Mg6SrGe2 (P4/mmm), gallium on the germanium site (GaGe), substituted fraction x = 1/8 by BEEF-vdW → density of states N(E) averaged over approximately E_F ± 0.4 eV 0.350 states/eV per atom